Computed values

the second transition state in the aqueous cleavage of the Sn-O bond of Sn(CH3)(OH)2-OSn(OH)2CH3 (a cluster model of a tin-oxo resist) by HF with H3O⁺, 3 further explicit waters, etchant at 1 mol/L, its parts already together, a path on which the metal first binds the new group; at this point: Sn-O breaks and H transfer; ωB97M-V/SMD//B3LYP-D4; Wiberg bond order (WBO) of the tin–oxygen bond to the leaving group: 0.09; IAO partial charge of the central Sn: 1.90 e; IAO charge on the leaving O: -0.89 e
first intermediate in the aqueous cleavage of the Sn-O bond of Sn(CH3)2(OH)-OSn(OH)2CH3 (a cluster model of a tin-oxo resist) by HF2⁻, 3 further explicit waters, etchant at 1 mol/L, a path on which the metal first binds the new group; at this point: with the bond whole and a new group other than water on the metal; ωB97M-V/SMD//B3LYP-D4; Wiberg bond order (WBO) of the tin–oxygen bond to the leaving group: 0.66; IAO partial charge of the central Sn: 1.76 e; IAO charge on the leaving O: -1.02 e; Wiberg index of the Sn–F bond just formed: 0.37
the transition state in the aqueous cleavage of the Sn-O bond of Sn(OH)3-OSn(OH)3 (a cluster model of SnO2) by water, 4 further explicit waters, in pure water, hydrolysis; at this point: Sn-O breaks and H transfer; ωB97M-V/SMD//B3LYP-D4; Wiberg bond order (WBO) of the tin–oxygen bond to the leaving group: 0.14; IAO partial charge of the central Sn: 1.96 e; IAO charge on the leaving O: -0.69 e
SnO2 model cluster SnF3-OSn(OH)3 at the first transition state of its tin–oxygen bond cleavage by HF in aqueous medium, 3 further explicit waters, etchant at 1 mol/L, a path on which the metal first binds the new group; at this point: Sn-F forms and H transfer; ωB97M-V/SMD//B3LYP-D4; Wiberg bond order (WBO) of the tin–oxygen bond to the leaving group: 0.45; IAO partial charge of the central Sn: 2.14 e; IAO charge on the leaving O: -0.85 e
the first transition state in the aqueous cleavage of the Sn-O bond of Sn(OH)3-OSn(OH)3 (a cluster model of SnO2) by H3PO4, 2 further explicit waters, etchant at 1 mol/L, a path on which the metal first binds the new group; at this point: Sn-O forms and H transfer; ωB97M-V/SMD//B3LYP-D4; Wiberg bond order (WBO) of the tin–oxygen bond to the leaving group: 0.47; IAO partial charge of the central Sn: 2.01 e; IAO charge on the leaving O: -0.84 e
the first intermediate in the aqueous cleavage of the Sn-O bond of Sn(CH3)(OH)2-OSn(OH)2CH3 (a cluster model of a tin-oxo resist) by HF2⁻, 3 further explicit waters, etchant at 1 mol/L, a path on which the metal first binds the new group; at this point: with the bond whole and a new group other than water on the metal; ωB97M-V/SMD//B3LYP-D4; Wiberg bond order (WBO) of the tin–oxygen bond to the leaving group: 0.34; IAO charge on the leaving O: -0.89 e; Wiberg index of the Sn–F bond just formed: 0.42